First-principles data

Calculations on a neutral phosphorus vacancy defect (site 3 of 3) in Al$_{2}$Ga$_{4}$N$_{3}$P$_{3}$ [No. 156] (simulation box of 36 atoms) with DFT (PBE) yield an average nearest-neighbor outward relaxation at the defect site of -0.165 angstrom and a maximum host-atom displacement Δr$_{max}$ of 0.337 angstrom. With revPBE+D3, we obtain for ZnCdBe$_{2}$Te$_{3}$Se [No. 8] a volume per atom of 24.8 Å^3/atom. With PET-OMAD-S (machine-learned potential), we obtain for SnCu$_{2}$Ag(010) surface [No. 11] (film thickness 4.3 Å) a specific surface energy of 0.90 J/m². With DFT (PBE), we obtain for AlGa3P4 [P-43m] a volume per atom of 21.2 Å^3/atom. With LDA (VWN), we obtain for lead dichloride [No. 225] a calculated electronic band gap of 3.12 eV. Measurements on PbCl2 (orthorhombic, Pnma) find a band gap of 4.86 eV (5 K, from n=1 and n=2 excitons, assumed hydrogenic, exciton series). With PET-MAD-S 1.6 (machine-learned potential), we obtain for WTa$_{2}$CN$_{2}$(010) surface [No. 38] (film thickness 5.8 Å) a specific surface energy of 3.40 J/m². With hybrid DFT (HSE06), we obtain for the (11-20) surface of hexagonal-diamond Ge [P63/mmc] (12.0 Å film, hydrogen-capped) an EA of 3.24 eV. With r²SCAN+D3(BJ), we obtain for In$_{5}$P$_{3}$Sb$_{2}$(100) surface [No. 44] (film thickness 6.5 Å) (remark: doubtful: it includes the strain energy of another functional's geometry) a specific surface energy of 0.70 J/m². With DFT (r2SCAN), we obtain for Pb substituting for Ti in NaTiO2 [R3m] (1 in 7) a ΔE$_{sub}$ of 5.59 eV. With MACE-MPA-0 (machine-learned potential), we obtain for 2-manganese tetraphosphide a formation energy of -0.37 eV/atom. Calculations on the (110) surface of RuNiSi2 [P4/mmm] (4.1 Å film) with AM05 yield a density of states within about 0.2 eV of the Fermi energy of 0.443 states/eV per atom. With HSEsol, we obtain for a sheet of BaSrBi4O8 (remark: doubtful) an EA of 1.87 eV.